{"formula": "antimony(III) telluride (Sb2Te3)", "sg": "C2/m, no. 12", "case": "(20-1) slab, top layer Te, then Sb, from the bulk band edges", "xc": "HSE", "ionization energy [eV]": 4.67}
{"formula": "cesium 5-azidotetrazolate (CsCN7)", "sg": "P212121, no. 19", "case": "(110) slab, top layer N, then N (out of CsN), 2 N (out of CN4), 2 N (out of 3 N), C, CsN, N (out of 3 N), CN2 (out of CN4), Cs (out of CsN), N and N, from the bulk band edges", "xc": "r²SCAN", "ionization energy [eV]": 6.10}
{"formula": "Sr9Cu2Zn4O14", "sg": "C2/m, no. 12", "case": "(001) slab, top layer Zn, then O, from the bulk band edges", "xc": "r²SCAN", "ionization energy [eV]": 4.35}
{"formula": "Ca2YSbO6", "sg": "R-3, no. 148", "case": "(01-12) slab, top layer O, then O and YSb, from the bulk band edges", "xc": "HSE", "ionization energy [eV]": 6.72}
{"formula": "Zn2Fe3RhO8", "sg": "R-3m, no. 166", "case": "(01-12) slab, top layer a half layer of Zn, then 2 O, from the bulk band edges", "xc": "r2SCAN+U", "ionization energy [eV]": 5.30}
{"formula": "ordered Mg0.5Zn0.5S", "sg": "P-4m2, no. 115", "case": "(100) slab, top layer MgS, then ZnS, from the bulk band edges", "xc": "HSE", "ionization energy [eV]": 6.67}
{"formula": "SrIrTeO6", "sg": "P312, no. 149", "case": "(10-10) slab, top layer Te, then 2 O, from the bulk band edges", "xc": "r²SCAN", "ionization energy [eV]": 5.09}
{"formula": "filled skutterudite ThRu4P12", "case": "(110) slab, top layer a half layer of P, then P, from the bulk band edges", "xc": "r²SCAN", "ionization energy [eV]": 4.89}
{"formula": "(H3O)2ZrF6", "sg": "C2/c, no. 15", "case": "(001) slab, top layer H, then F (out of HF), a half layer of O, H (out of HF) and H, from the bulk band edges", "xc": "r2SCAN+rVV10", "ionization energy [eV]": 9.68}
{"formula": "LiRuF6", "sg": "R-3, no. 148", "case": "(0001) slab, top layer a half layer of Li, then 3 F, from the bulk band edges", "xc": "HSE", "ionization energy [eV]": 10.89}
{"formula": "SrCu4S3", "sg": "Cmcm, no. 63", "case": "(100) slab, top layer SrCu4S3, then SrCu4S3, from the bulk band edges", "xc": "r²SCAN", "ionization energy [eV]": 4.20}
{"formula": "RuSi2", "sg": "Cmce, no. 64", "case": "(100) slab, top layer Ru, then 4 Si, from the bulk band edges", "xc": "r²SCAN", "ionization energy [eV]": 4.23}
{"formula": "ordered Mg0.5Cd0.5Te", "sg": "I-42d, no. 122", "case": "(001) slab, top layer Cd (out of MgCd), then 2 Te, from the bulk band edges", "xc": "HSE", "ionization energy [eV]": 5.89}
{"formula": "Na2BaMg(PO4)2", "sg": "P-3", "case": "(10-10) surface, ending in half a plane of BaMg over O, from the bulk band edges", "xc": "r²SCAN", "ionization energy [eV]": 5.07}
{"formula": "Mg2CdTeSe2", "sg": "Cmc21", "case": "(100) surface, ending in MgSe over MgSe, from the bulk band edges", "xc": "HSE", "ionization energy [eV]": 6.52}
{"formula": "SrCu(SeO3)2", "sg": "C2/c, no. 15", "case": "(100) slab, top layer O, then Se, from the bulk band edges", "xc": "r²SCAN", "ionization energy [eV]": 6.21}
{"formula": "cadmium germanium nitride (CdGeN2)", "sg": "I-42d, no. 122", "case": "(001) slab, top layer a half layer of N, then CdGe, from the bulk band edges", "xc": "HSE", "ionization energy [eV]": 7.43}
{"formula": "orthorhombic perovskite potassium niobium oxide", "case": "(010) slab, top layer a half layer of O, then KNbO, from the bulk band edges", "xc": "r²SCAN", "ionization energy [eV]": 6.82}
{"formula": "Ba4MgSi2N6", "sg": "Fddd", "case": "(001) surface, ending in Ba over Ba and 2 N, from the bulk band edges", "xc": "HSE", "remark": "The ionisation energy lies outside the usual range, so it may be wrong", "ionization energy [eV]": 1.53}
{"formula": "rock-salt silver(I) chloride", "case": "(100) slab, top layer AgCl, then AgCl, from the bulk band edges", "expt.": "AgCl (Fm-3m): ionisation energy 6 eV (photoemission threshold)", "xc": "r²SCAN", "ionization energy [eV]": 5.70}
{"formula": "NbP2S8", "sg": "P-4n2", "case": "(001) surface, ending in 2 S over P, from the bulk band edges", "xc": "HSE", "ionization energy [eV]": 6.04}
{"formula": "ordered CaTe0.2Se0.8", "sg": "I4/m, no. 87", "case": "(001) slab, top layer Ca5TeSe4, then Ca5TeSe4, from the bulk band edges", "xc": "HSE", "ionization energy [eV]": 5.12}
{"formula": "C8H2Mn2O6", "sg": "R-3, no. 148", "case": "(11-20) slab, top layer Mn, then O, from the bulk band edges", "xc": "r2SCAN+rVV10", "ionization energy [eV]": 4.86}
{"formula": "CdI2-type vanadium diiodide", "case": "(10-13) slab, top layer I, then I, V and I, from the bulk band edges", "xc": "HSE", "ionization energy [eV]": 6.70}